r2SCAN with HSE06 band edges predicts that Cr at the Zn position (Cr_Zn) in cubic ordered Mg0.125Zn0.875Se [No. 216] (atomically ordered alloy, substitution at the 4b Wyckoff site, 4 neighbouring Se atoms, average site–Se distance 2.47 Å) (remark: this method missed its lab check) has a lowest stable charge of -1 e.